free-standing (001) slab of polar orthorhombic (Pca21) ZrO2 with 6 cation layers, polar axis: c, cell: 1x2 (53 Å²), adsorbates per cell: 2 each of OH⁻ (positive face) and H⁺ (negative face), dopants per cell: 2 Gd on Zr sites (middle layers), O vacancies per cell: 1 by LDA on r2SCAN+rVV10 geometries (remark: not checked against measurements; the doped film is only metastable; includes a rearrangement of a face) → solution energy (taking up bixbyite Gd2O3 and giving off monoclinic ZrO2) -0.172 eV per Gd
β-Si3N4(0001) with 6.0 NH2 and 6.0 NH per nm², reaction N-H* + Si2H6 → N-SiH2(SiH3)* + H2 (first ligand exchange), 1.50 nm² cell by rev-vdW-DF2//r2SCAN+rVV10 (remark: r2SCAN+rVV10 missed its lab check on barriers) → activation barrier (from the adsorbed state) 1.37 eV, transition-state energy (relative to the separated reactants) 1.08 eV, reverse barrier (from the adsorbed products) 1.79 eV, overall barrier (largest rise from any state to a later one, desorption included) 1.37 eV
pre-reaction complex of the gas-phase protolysis Ga(C2H5)3 + CH3CH2OH → Ga(CH3CH2O)(C2H5)2 + C2H6, total electron spin 0 by ωB97M-V//ωB97X-D3(BJ) (remark: not checked against measurements) → enthalpy at 298 K relative to the separated reactants -55.9 kJ/mol
Sc/W co-substituted Pca2₁ HfO2 (Sc on 12.5% of cation sites, W on 6.25% of cation sites), fully relaxed, one Hf26Sc4W2O64 special quasirandom structure (SQS), single-domain, x_1 along the long axis and x_3 along P, with P referenced to fluorite by LDA (remark: not checked against measurements) → elastic constant C11 385 GPa, elastic constant C22 392 GPa, elastic constant C33 386 GPa, elastic constant C23 130 GPa, elastic constant C13 117 GPa, elastic constant C12 150 GPa